Stillinger-Weber (force field) predicts that ordered Cd0.25Zn0.75Se0.75Te0.25 (space group Cm, no. 8) (-2.4% uniaxial deformation along [010]) has an energy relative to the unstrained cell of 4.251 meV/atom and a uniaxial stress, positive in tension of -2.210 GPa.
PET-OMat-S (machine-learned potential) gives AlCoNb (space group Amm2, no. 38) (+0.5% uniaxial deformation along [010]) an energy relative to the unstrained cell of 0.259 meV/atom and a uniaxial stress, positive in tension of 1.228 GPa.
Buckingham (force field) gives O2Ti (space group P3121, no. 152) (+1.6% uniaxial deformation along [1-100]) (remark: doubtful) an energy relative to the unstrained cell of 0.507 meV/atom and a uniaxial stress, positive in tension of 0.486 GPa.
PBE+D3(BJ) predicts that 3R-S2W (space group R3m, no. 160) (+0.8% uniaxial deformation along [11-20]) has an energy relative to the unstrained cell of 0.768 meV/atom and a uniaxial stress, positive in tension of 1.846 GPa.
PBEsol gives Ga2InSb3 (space group Imm2, no. 44) (biaxially strained by -1% in the (001) plane) an energy relative to the unstrained cell of 1.535 meV/atom and a mean in-plane stress, positive in tension of -0.770 GPa.
MACE-MPA-0 (machine-learned potential) predicts that AlCoNi (space group P3m1, no. 156) (biaxially strained by -0.75% in the (10-10) plane) has an energy relative to the unstrained cell of 1.186 meV/atom and a mean in-plane stress, positive in tension of -2.139 GPa.
PBEsol predicts that ordered Ba0.5Sr0.5HfO3 (space group Imm2, no. 44) ([100], [010] shear strain component = +3.38%) has an energy relative to the unstrained cell of 4.316 meV/atom and a shear stress of 2.939 GPa.
CHGNet 0.3.0 (machine-learned potential) gives Ba2Bi2O5 (space group P21/c, no. 14) (biaxially strained by +2.4% in the (001) plane, cell otherwise fixed) an energy relative to the unstrained cell of 6.054 meV/atom and a mean in-plane stress, positive in tension of 1.951 GPa.
PET-MAD-S 1.6 (machine-learned potential) gives Al4N6ScY (space group Cm, no. 8) (biaxially strained by +1.5% in the (001) plane) an energy relative to the unstrained cell of 3.924 meV/atom and a mean in-plane stress, positive in tension of 4.091 GPa.
CHGNet 0.3.0 (machine-learned potential) predicts that orthorhombic-I HfO2 (biaxially strained by +0.8% in the (001) plane) has an energy relative to the unstrained cell of 1.698 meV/atom and a mean in-plane stress, positive in tension of 2.852 GPa.
MACE-MPA-0+D3(BJ) (machine-learned potential) gives AlCuO6Ti2 (space group R3, no. 146) (-2% uniaxial deformation along [1-100]) an energy relative to the unstrained cell of 2.907 meV/atom and a uniaxial stress, positive in tension of -4.648 GPa.
LDA predicts that AlGaNP (space group P3m1, no. 156) (biaxially strained by -3% in the (0001) plane, cell otherwise fixed) has an energy relative to the unstrained cell of 25.55 meV/atom and a mean in-plane stress, positive in tension of -9.609 GPa.
PBE predicts that GaO3Sc (space group R32, no. 155) (biaxially strained by +1.2% in the (0001) plane) has an energy relative to the unstrained cell of 3.539 meV/atom and a mean in-plane stress, positive in tension of 4.242 GPa.
PBEsol gives AsIn3Sb2 (space group Imm2, no. 44) (uniaxial strain ∥ [100]: +1.5%, transverse dimensions constant) an energy relative to the unstrained cell of 1.658 meV/atom and a uniaxial stress, positive in tension of 1.104 GPa.
PBEsol gives Fe6Ga4Li (space group R-3m, no. 166) (biaxially strained by -4.5% in the (0001) plane) (remark: doubtful) an energy relative to the unstrained cell of 72.72 meV/atom.
PET-MAD-S 1.6 (machine-learned potential) gives rhombohedral GeI3Rb (biaxially strained by +1.5% in the (10-10) plane) an energy relative to the unstrained cell of 0.924 meV/atom and a mean in-plane stress, positive in tension of 0.228 GPa.